Computed values

Task: estimate the r²SCAN+rVV10 result for the reaction GeH3SiH3(g) + H* → SiH3* + GeH4(g) (exchange with a surface group; the molecule's Si atom gives one of its own H atoms to the leaving group, and takes the surface's) at a surface Si atom on H-covered Si(110) (1.25 nm² cell).
Answer: μ<sub>z</sub>(TS) − μ<sub>z</sub>(initial surface) per cell with z pointing out of the surface 0.21 e Å, Hirshfeld charge on the reacting Ge atom in the transition state 0.30 e and shift in the cell's dipole toward the vacuum after the step and purge of any gaseous product, referenced to the pre-step surface -0.01 e Å